Calculated properties

Calculations on LaGa6Al [#123] with HISS yield a density of states within about 0.4 eV of the Fermi level of 0.267 states/eV per atom. Calculations on Cl_{S} (site 1 of 4) in Hf4S4Se3Te [#156] (sublattice concentration 1/12) with rVV10 yield a density of states within about 0.4 eV of the Fermi level of 0.290 states/eV per atom. With HSE06+D3(BJ), we obtain for a neutral Pt vacancy (next to 3 Se and 3 Te) in Hf2Pt2Se5Te3 [Pm] (24-atom cell) a density of states within about 0.4 eV of the Fermi level of 0.176 states/eV per atom. With MS-PBEl, we obtain for Sb_{Te} (site 2 of 2) in Ta2MoSe4Te2 [#156] (sublattice concentration 1/8) (remark: doubtful: the cells may differ in a second way, such as a distortion that only some of them made, so their differences needn't come from the stated change) a density of states within about 0.4 eV of the Fermi level of 0.568 states/eV per atom. With HISS, we obtain for a neutral Sn vacancy in V6SnGe [Pm-3] (32-atom cell) a density of states within about 0.4 eV of the Fermi level of 0.737 states/eV per atom. With r2SCAN meta-GGA, we obtain for Zn substituting for V (site 1 of 3) in V5S8 [C2/m] (1 in 10) a density of states within about 0.4 eV of the Fermi level of 0.444 states/eV per atom, a spin polarisation near the Fermi level of 9.11 %, a net spin moment of the cell of 11.53 μB and a largest spin moment on one atom of 1.681 μB. With r2SCAN meta-GGA, we obtain for neutral V_{Hf} in HfZnGa6 [#123] (32-site supercell) a density of states within about 0.4 eV of the Fermi level of 0.374 states/eV per atom. Calculations on Sr2Au3Ga4Sb [C222] with r2SCAN+SOC yield a density of states within about 0.4 eV of the Fermi level of 0.361 states/eV per atom. Calculations on Sr2Pd4PAs3 [#115] with MS-B86bl yield a density of states within about 0.4 eV of the Fermi level of 0.493 states/eV per atom. Calculations on P_{As} (site 1 of 3) in CuGe3As4 [#31] (sublattice concentration 1/16) with HSE06 hybrid DFT yield a density of states within about 0.4 eV of the Fermi level of 0.148 states/eV per atom. With DFT (PBEsol), we obtain for Nb_{Ta} in TaCo2Cu [#225] (sublattice concentration 1/8) a density of states within about 0.4 eV of the Fermi level of 0.540 states/eV per atom. Calculations on Co_{Cu} (site 2 of 2) in BaCu3O4 [#65] (sublattice concentration 1/12) with DFT (PBEsol) (remark: doubtful: the moment doesn't fit the electron count, so bands are partly filled on this k-mesh) yield a density of states within about 0.4 eV of the Fermi level of 0.385 states/eV per atom, a spin polarisation near the Fermi level of -25.68 %, a net spin moment of the cell of 4.129 μB and a largest spin moment on one atom of 1.470 μB. Calculations on Ti_{Zr} (next to 10 Ge) in Zr4GaGe7 [#5] (sublattice concentration 1/16) with DFT (PBEsol) yield a density of states within about 0.4 eV of the Fermi level of 0.240 states/eV per atom. With DFT (PBEsol), we obtain for Ge_{Al} in NbCo3Ni3Al [#38] (sublattice concentration 1/4) a density of states within about 0.4 eV of the Fermi level of 1.032 states/eV per atom, a spin polarisation near the Fermi level of -31.72 %, a net spin moment of the cell of 9.769 μB and a largest spin moment on one atom of 0.811 μB. With HSE06 hybrid DFT, we obtain for neutral V_{Ga} (next to 3 As, 2 Ga and 1 Sb) in Ga2AsSb [#4] (32-site supercell) a density of states within about 0.4 eV of the Fermi level of 0.327 states/eV per atom. Calculations on Sc6ZrS8 [Fm-3m] with DFT-LDA yield a density of states within about 0.4 eV of the Fermi level of 0.535 states/eV per atom. With HSEsol, we obtain for Co5GaB2 [#71] (remark: doubtful: it relaxed to a cell whose proportions differ from the given one's by over 8%) a density of states within about 0.4 eV of the Fermi level of 0.208 states/eV per atom, a spin polarisation near the Fermi level of -12.88 % and a largest spin moment on one atom of 2.101 μB. Calculations on Cl_{N} (site 2 of 2) in Al8C3N4 [#166] (sublattice concentration 1/12) with HSE12s yield a density of states within about 0.4 eV of the Fermi level of 0.081 states/eV per atom. With r2SCAN meta-GGA, we obtain for Ti2FeIr2PdGa2 [P-4m2] a density of states within about 0.4 eV of the Fermi level of 0.400 states/eV per atom. Calculations on Sc3Si5 [#189] with DFT (PBEsol) yield a density of states within about 0.4 eV of the Fermi level of 0.341 states/eV per atom. Calculations on SrZn2 [#194] with r2SCAN meta-GGA yield a density of states within about 0.4 eV of the Fermi level of 0.477 states/eV per atom. Calculations on a neutral In-on-Cu antisite in CaCuIn4 [P21/m] (24-atom cell) with HSE06 hybrid DFT yield a density of states within about 0.4 eV of the Fermi level of 0.286 states/eV per atom. With BEEF-vdW, we obtain for AgSnGe2Te4 [#10] a density of states within about 0.4 eV of the Fermi level of 0.408 states/eV per atom. Calculations on La6SbBi2As3 [#5] with DFT (PBEsol) yield a density of states within about 0.4 eV of the Fermi level of 0.234 states/eV per atom and an energy of mixing from La6SbBi5 and La6SbAs5 in the C2/m structure of 23.11 meV/atom.